Calculated properties

Compound  System  Functional  Electron work function [eV]
ZrTi3Te4P2  sheet, +1.5% biaxial strain in its plane  PW91  4.99
CIY  two-dimensional crystal, uniaxial strain εxx = +1.5%, x ∥ shortest lattice vector  PBEsol  4.44